Computed values

otherwise H-covered Ge(110), reaction GeH3Cl(g) → GeH3* + Cl* (dissociative adsorption) at two bonded surface atoms (bare Ge and bare Ge), 1.36 nm² cell by RPBE//r2SCAN+rVV10 (remark: r2SCAN+rVV10 missed its lab check on barriers) => energy barrier measured from the adsorbed state 0.44 eV, relative energy of the transition state (zero = separated reactants) 0.63 eV, reverse activation energy 1.57 eV, overall energy barrier (largest rise from any state to a later one) 0.63 eV
β-Si3N4(0001) (NH2: 6.0/nm², NH: 6.0/nm²), reaction N-H* + Ga(NMe2)3 → N-Ga(NMe2)2* + HNMe2 (first ligand exchange), 1.50 nm² cell by rev-vdW-DF2//r2SCAN+rVV10 (remark: r2SCAN+rVV10 missed its lab check on barriers) => reaction barrier with respect to the adsorbed initial state 0.54 eV, transition state energy ETS referenced to the non-interacting reactants -0.45 eV, Ea,rev (from adsorbed products) 0.96 eV, overall energy barrier including desorption (largest rise from any state to a subsequent one) 1.05 eV
α-cristobalite SiO2(101) surface with a single-silanol density of 4.9 nm⁻², reaction O-Sb(OEt)2* + Sb(SiMe3)3 → O-Sb(OEt)(Sb(SiMe3)2)* + SiMe3(OEt) (ligand swap with a co-reactant; following O-H* + Sb(OEt)3 → O-Sb(OEt)2* + EtOH; the grafted Sb is bonded to one O of the surface), 1.63 nm² cell by HSE06-D3(BJ)//r2SCAN+rVV10 (remark: not checked against measurements) => energy barrier measured from the adsorbed state 1.36 eV, relative energy of the transition state (zero = separated reactants) 0.28 eV, activation energy of the reverse reaction starting from the adsorbed products 0.94 eV
bare (110) surface of rutile TiO2, ligand transfer O* + SiF4 → O-SiF3* + F*, which hands F to a top Ti atom (originally bonded to 5 O), 1.15 nm² cell by HSE06-D3(BJ)//r2SCAN+rVV10 (remark: not checked against measurements; sensitive to the slab's thickness) => energy barrier from the adsorbed state 0.36 eV, apparent activation barrier relative to the separated reactants -0.29 eV, reverse activation energy 1.33 eV, overall barrier (largest rise from any state to a later one) 0.36 eV